Calculated properties

## Th solute occupying a host-atom site in the Σ5 (210)/[001] symmetric tilt GB of fcc Ir, one Th atom per 0.17 nm² of boundary, pulled along its normal at 0 K with the lateral lattice held, 30-site bicrystal 3.9 Å across at its narrowest with boundaries 13 Å apart, strain counted from the clean bicrystal's length
DFT-r2SCAN results
distance between the Ir-Ir neighbours that the load stretches most (at the highest stress): 3.87 Å
radius of the largest void, to the nearest nucleus (at the highest stress): 2.5 Å
largest lateral slip between neighbouring atoms (at the highest stress): 0.1 Å